Simulation summary

* (101)-oriented α-cristobalite SiO₂ with a single-silanol surface concentration of 4.9 × 10¹⁴ cm⁻², C atom (bonded to 3 H and Al; C-Al 1.96 Å) of intact adsorbed AlMe3, adsorption density 0.61 nm⁻²: r2SCAN ΔSCF on r2SCAN+rVV10 geometries (remark: its lab check passed, but had no case like this) C 1s core-level binding energy (CLBE, from the surface's pre-adsorption vacuum level, aligned to one measured peak) 288.40 eV